{"formula": "Sn2Sr6N", "sg": "P-3m1", "xc": "r²SCAN", "total spin moment (SOC included) [μB per formula unit]": 1.00}
{"formula": "Ba2AuN2", "sg": "C2/c", "xc": "r²SCAN", "total spin moment (SOC included) [μB per formula unit]": 0.28}